Computed values

Compound; Symmetry; Method; Absorption of a small sphere in water (400 to 700 nm) [μm²/μm³]; Absorption of a small sphere in water (700 to 1350 nm) [μm²/μm³]
La4ON3; Cmmm; r²SCAN; 8.4; 25